PET-OMAD-S (machine-learned potential) predicts that Hf1 O6 Pb2 Sn1 in #25 (+0.8% [100] uniaxial strain) has an energy relative to the unstrained structure of 0.554 meV atom⁻¹ and a uniaxial stress (tension positive) of 1.609 GPa.
PET-OMAD-S (machine-learned potential) gives KHgSb in P63/mmc (-4.5% uniaxial strain along [1-100]) an energy relative to the unstrained structure of 14.54 meV atom⁻¹ and a uniaxial stress (tension positive) of -2.913 GPa.
PET-OMat-S (machine-learned potential) gives Hf2 Li6 O7 in #15 (ε_biax = -3% in the (001) plane) an energy relative to the unstrained structure of 16.75 meV atom⁻¹ and an average in-plane stress (σxx + σyy)/2 (tensile > 0) of -8.876 GPa.
DFT (PBEsol) gives Au3Ag4In5 in Cm (-2.25% biaxial strain in the (010) plane, other dimensions held) (remark: doubtful) an energy relative to the unstrained structure of 13.03 meV atom⁻¹.
DFT (PBEsol) gives Be2 Cd1 O4 Zn1 in #6 (uniaxial strain ∥ [100]: -1.5%, transverse dimensions constant) an energy relative to the unstrained structure of 1.868 meV atom⁻¹ and a uniaxial stress (tension positive) of -3.557 GPa.
DFT (PBEsol) predicts that a sheet of GeSSe (+2% biaxial strain in its plane) has an energy relative to the unstrained structure of 7.379 meV atom⁻¹ and an average in-plane stress σ2D (+ tensile, − compressive) of 1.932 N/m.
r²SCAN+D3(BJ) predicts that ordered Ga0.75Al0.25Sb in #160 (-1% [0001] uniaxial strain) has an energy relative to the unstrained structure of 0.986 meV atom⁻¹ and a uniaxial stress (tension positive) of -1.034 GPa.
MACE-MPA-0 (machine-learned potential) predicts that Pd1 Pt1 V6 in #123 (ε_biax = +1% in the (001) plane) has an energy relative to the unstrained structure of 1.224 meV atom⁻¹ and an average in-plane stress (σxx + σyy)/2 (tensile > 0) of 1.410 GPa.
PET-OMAD-S (machine-learned potential) gives ordered ZnS0.4Se0.6 in #119 (ε_biax = +1% in the (100) plane) an energy relative to the unstrained structure of 1.659 meV atom⁻¹ and an average in-plane stress (σxx + σyy)/2 (tensile > 0) of 1.252 GPa.
PET-MAD-S 1.6 (machine-learned potential) gives Ag1 In1 Se4 Zn2 in #6 (ε_biax = -2.4% in the (001) plane) an energy relative to the unstrained structure of 7.442 meV atom⁻¹ and an average in-plane stress (σxx + σyy)/2 (tensile > 0) of -1.976 GPa.
MACE-MPA-0 (machine-learned potential) gives wurtzite MgSe in #186 (ε_biax = +4.5% in the (11-20) plane) an energy relative to the unstrained structure of 26.00 meV atom⁻¹ and an average in-plane stress (σxx + σyy)/2 (tensile > 0) of 3.413 GPa.
PET-OMat-S (machine-learned potential) predicts that TaNbN2 in P-6m2 (+4.5% uniaxial strain along [11-20]) has an energy relative to the unstrained structure of 33.79 meV atom⁻¹ and a uniaxial stress (tension positive) of 21.31 GPa.
MACE-MPA-0 (machine-learned potential) gives K1 La1 O6 Ru2 in #38 (ε_biax = +1.2% in the (001) plane) an energy relative to the unstrained structure of 2.870 meV atom⁻¹ and an average in-plane stress (σxx + σyy)/2 (tensile > 0) of 3.032 GPa.
PET-OMat-S (machine-learned potential) predicts that ordered GdGe0.5Si0.5 in #38 (ε_biax = +0.8% in the (001) plane) has an energy relative to the unstrained structure of 1.632 meV atom⁻¹ and an average in-plane stress (σxx + σyy)/2 (tensile > 0) of 1.373 GPa.
GFN1-xTB (tight binding) predicts that As1 In3 P2 in #44 (+1.5% [100] uniaxial strain) has an energy relative to the unstrained structure of 1.133 meV atom⁻¹ and a uniaxial stress (tension positive) of 0.903 GPa.
MACE-MPA-0+D3(BJ) (machine-learned potential) gives NaCrO2 in C2/m (+3.38% shear strain between [010] and [001]) an energy relative to the unstrained structure of 2.345 meV atom⁻¹ and a shear stress component of 2.084 GPa.